Compound & Case & Theory & Remark & Result \\
\hline
gaseous Rh(Me-amd)(C2H4)2⁺ & doublet, cation of: (N,N'-dimethylacetamidinato)bis(ethylene)rhodium & ωB97X-D3(BJ) & - & ZPE 6.590 eV \\
gas-phase ion-pair formation e⁻ + Si(OH)(OtBu)3 → Si(OtBu)3⁺ + OH⁻ + e⁻ & - & r2SCAN-D4//ωB97X-D3(BJ) & not checked against measurements & thermodynamic threshold (T = 0 K) 9.46 eV \\
non-crystalline Al$_2$O$_3$ with 7.2 surface OH groups per square nanometer & reaction C3H9Si* + H2 → C3H10Si + H* at a full inhibitor layer of (dimethylamino)trimethylsilane (bound by SiMe3(NMe2) + H* → SiC3H9* + C2H7N; 2.7 per nm²), 1.11 nm² periodic slab, gas held at 10 Pa & transition-state theory on ωB97M-V//r2SCAN+rVV10 & r2SCAN+rVV10 missed its lab check on layers' densities and losses; one patch of a glass that a learned potential made; the slab has a lower form; with estimated vibrations & base-10 logarithm of the per-site net rate in s⁻¹ at 150 °C, assuming no competing reactions -26.0; base-10 logarithm of the per-site net rate in s⁻¹ at 250 °C, assuming no competing reactions -20.5; base-10 logarithm of the per-site net rate in s⁻¹ at 350 °C, assuming no competing reactions -16.8; base-10 logarithm of the per-site net rate in s⁻¹ at 450 °C, assuming no competing reactions -14.1 \\
a-Si$_3$N$_4$ with 4.3 NH$_2$/nm² and 4.3 NH/nm² & reaction [C3H4F3S]* + MoO2Cl2 → Cl* + [C3H4F3S]MoO2Cl at a full inhibitor layer of CF3C2H4SH (bound by CF3C2H4SH + NH2* → C3H4SF3* + NH3; 3.4 per nm²), less one molecule per cell,, 1.16 nm² periodic slab, gas held at 10 Pa & transition-state theory on rev-vdW-DF2//r2SCAN+rVV10 & not checked against measurements; a higher saddle may lie on the way; a lower path may exist; an unconfirmed saddle; its edge-sharing tetrahedra may be unusually reactive; one patch of a glass that a learned potential made; the reference layer relaxed to a lower form; the slab has a lower form; with estimated vibrations & log10 k$_{fwd}$ (k$_{fwd}$ in s⁻¹, adsorbed reactant) at 400 °C 1.3 \\
borophosphosilicate glass with three B and two P to 14 Si (modelled as Si28B6P4O75) & one Kr atom, at one cell's bottleneck, in a ring of 5 Si, 1 B, 1 P and 7 O atoms, centred 2.05 Å from the nearest atom of the undisturbed glass, closest contact Kr to O 2.66 Å & rev-vdW-DF2 on r2SCAN+rVV10 geometries & not checked against measurements; the glass is a bond-switching model & E$_a$ for permeation (highest transition state on the easiest route through the glass vs. the free gas) 1.59 eV; activation energy for diffusion, from the most stable site to the top of the easiest path through the glass 1.71 eV \\
the reaction Mo(HCl)(NH)Cl* → Mo(NH)Cl* + HCl* on Mo/N-terminated β-Mo2N(001) & - & harmonic transition-state theory on RPBE//rev-vdW-DF2 & only an estimate, as no saddle converged & log10(k$_f$/s⁻¹) at 200 °C 13.0; log10(k$_f$/s⁻¹) at 300 °C 13.1; log10(k$_f$/s⁻¹) at 400 °C 13.1; log10 of the reverse rate constant in s⁻¹ at 300 °C, per site at unit coverages 12.9 \\
bare (110) face of molybdenum & reaction AlEt3 → AlEt2* + Et* (AlEt3 = triethylaluminium), simulation cell cross-section 1.12 nm² & r2SCAN+rVV10 & - & partial charge of the reacting Al atom at the transition state from Bader analysis 2.02 e; partial charge of the reacting C atom at the transition state from Bader analysis -0.47 e \\
Ti segregated to the coincidence interface between Ru(0001) and TiN(001) & 1 solute per 1.01 nm², 16:11 surface unit cell match, twist angle 4.3°, TiN strain 3.1% and -0.2% & DFT (r2SCAN) & not checked against measurements; an idealized interface, with no sites tried inside the TiN & E$_{seg}$ at the most favorable segregation site, relative to a substitutional site in bulk Ru (negative if bound) -0.72 eV \\
a Ga dangling bond (backed by three N) near the interface of SiO2 on the polar faces of Al0.25Ga0.75N & 0.6 Å into the Al0.25Ga0.75N from interface 1, the metal face, (0001), of Al0.25Ga0.75N against SiO2, total charge 0, reaction: Ga• + HF → Ga-F + H & r2SCAN+rVV10 & one path at one site in one model; the released atom ends up bonded, not free; an end point may not be fully relaxed; a doubtful saddle; no saddle lies above both ends; more than one step, with one saddle converged; not checked against measurements & forward activation energy 0.00 eV \\
adsorbate-free Ru (0001) facet & surface Ru atom (bonded to 9 Ru, and to C and W of the adsorbate; level with the adsorbate-free surface's top heavy atom; one of 2 alike) beside reacted W(CO)6 (split into C5O5W (on Ru) and CO (on Ru)), at a coverage of 0.99/nm² & r2SCAN on r2SCAN+rVV10 geometries & other products may be lower & Bader atomic charge q(Ru) in the electronic ground state -0.06 e; final-state Bader charge of Ru, including the core-hole charge -0.36 e; spread of the Ru 3d5/2 initial-state shifts across like atoms (highest minus lowest) 0.06 eV \\
Sb interstitial in a-Si$_3$N$_4$ & q = 0, cell-to-cell mean & r2SCAN+rVV10 on r2SCAN geometries & not checked against measurements; a learned potential made the glass; a saddle is unconfirmed; the guest binds to a flaw of the glass in some cells; an electronic state is unsure; a lower path may be missing & ΔE‡ for 10 Å migration from the lowest-energy site 5.55 eV \\
non-crystalline SiO$_2$ carrying 4.1 OH per nm² of surface & surface O atom (bonded to H and Si, and to Al of the adsorbate; donating an H bond to O; 0.1 Å below the adsorbate-free surface's top heavy atom) beside intact adsorbed AlCl3, at a coverage of 0.69/nm² & PBEsol ΔSCF on r2SCAN+rVV10 geometries & its lab check passed, but had no case like this; one small patch, and a learned potential made the glass; the surface is metastable, as it has a lower form & O 1s core-level binding energy (CLBE, from the surface's pre-adsorption vacuum level, aligned to one measured peak) 539.38 eV; O 1s binding energy shift relative to the substrate peak 1.22 eV \\